PBE+D3(BJ) run on rhombohedral Sb2Se3, two-dimensional (2D) nanosheet, 3 layers finished: mean distance to the nearest neighbour = 2.830 Å, height between the outermost atoms = 25.63 Å, mean spacing of the layers = 9.387 Å
DFT (PBE) run on mitrofanovite Pt3Te4 in R-3m, #166, (10-11) facet, 6.9 Å film finished: mean distance to the nearest neighbour = 2.622 Å, distance between the film's outermost nuclei = 6.042 Å, shortest distance between two atoms = 2.579 Å
DFT (PBEsol) run on MgO in Fm-3m, #225, (001) facet, 10.5 Å film finished: mean distance to the nearest neighbour = 2.101 Å, distance between the film's outermost nuclei = 8.483 Å, shortest distance between two atoms = 2.090 Å
DFT (PBEsol) run on CoIrSi2 in P2_1, #4, (100) facet, 13.7 Å film finished: mean distance to the nearest neighbour = 2.326 Å, distance between the film's outermost nuclei = 12.67 Å, shortest distance between two atoms = 2.260 Å
DFT (PBE) run on Sr2Ag2AsPb in P-6m2, #187, (11-20) facet, 9.4 Å film finished: mean distance to the nearest neighbour = 2.867 Å, distance between the film's outermost nuclei = 8.207 Å, shortest distance between two atoms = 2.595 Å
PBE+D3(BJ) run on NbSe2 in P6_3/mmc, #194, two-dimensional (2D) nanosheet, 1 layer finished: mean distance to the nearest neighbour = 2.602 Å, height between the outermost atoms = 3.374 Å, lattice constant a = 3.431 Å
DFT (PBE) run on TiScCN in R3m, #160, (11-20) facet, 7.8 Å film finished: mean distance to the nearest neighbour = 2.086 Å, distance between the film's outermost nuclei = 6.334 Å, shortest distance between two atoms = 2.002 Å
DFT (PBEsol) run on PdInSn2 in P-3m1, (11-20) surface, 4.5 Å film finished: mean distance to the nearest neighbour = 2.697 Å, distance between the film's outermost nuclei = 2.503 Å, shortest distance between two atoms = 2.683 Å